First-principles data

1. free-standing (111) slab of monoclinic (P21/c) Hf0.5Zr0.5O2 with 8 cation layers, alternating Hf and Zr planes, 4 O per surface per 49 Å² cell replaced by 2 F each: r²SCAN+rVV10 (remark: not checked against measurements) distance between cation planes 7 and 8, counting from the side with the higher vacuum potential 2.905 Å
2. free-standing (112) slab of tetragonal (P42/nmc) ZrO2 with 16 cation layers, bare slab, Miller indices for a 3.6 × 3.6 × 5.2 Å cell: r²SCAN+rVV10 (remark: not checked against measurements) mean interplanar spacing of cation planes 7 and 8 over both film surfaces, indexed from each surface inwards 1.823 Å, mean interplanar spacing of cation planes 8 and 9 over both film surfaces, indexed from each surface inwards 1.819 Å